Calculated properties

compound; system; theory; remark; result
amorphous InGaZnO4 slab bearing 6.9 OH per square nanometer of surface; "band of the Al-O stretch of O bonded to Al, Ga and In (mixed with the Ga-O stretch of O bonded to Al, Ga and In; the higher in wavenumber of 2 such; one mode per cell) at the reacting site after the step O-H* + O-AlMe2* → (O)2AlMe* + CH4 (earlier: AlMe3 monomer binds at O-H and loses Me as CH4), 1.2 nm² cell"; rev-vdW-DF2; "one small patch, and a learned potential made the glass; the product may have lower forms"; mean length of the stretching bonds 1.813 Å
α-cristobalite SiO2(101) with 4.9 single silanols per nm²; band of the Si-O stretch of OH bonded to Si (one mode per cell) at the reacting site after the step La-O-H* + Hf(NMe2)4 → La-O-Hf(NMe2)3* + HNMe2 (earlier: LaCp3 binds at O-H and loses Cp as CpH, then H2O replaces the grafted group's Cp with OH, releasing CpH (twice)), 1.6 nm² cell; rev-vdW-DF2; "other bonds also changed, which the equation doesn't show; the product may have lower forms"; mean length of the stretching bonds 1.655 Å
hydroxylated (0001) surface of α-Al2O3 at a bridging OH coverage of 15.3 nm⁻²; "band of the antisymmetric Si-O stretch of O bonded to two Al and Si (mixed with the rock of CH3 bonded to Si; one mode per cell) at the reacting site after the step O-H* + O-SiMe2(NMe2)* → (O)2SiMe2* + HNMe2 (earlier: SiMe2(NMe2)2 binds at O-H and loses NMe2 as HNMe2), 1.4 nm² cell"; r²SCAN+rVV10; the product may have lower forms; "mean length of the stretching bonds 1.663 Å; Cartesian force constant between the bond's two atoms (along the bond) 20.5 eV/Å²; share of the named motion in the band 53 %"
otherwise hydrogen-covered silicon (111) face; band of the symmetric B-H stretch of BH2 bonded to Si (one mode per cell) at the reacting site after the step BH3(g) → BH2* + H* (at two neighbouring top atoms (bare Si and bare Si)), 1.2 nm² cell; rev-vdW-DF2; the product may have lower forms; mean length of the stretching bonds 1.202 Å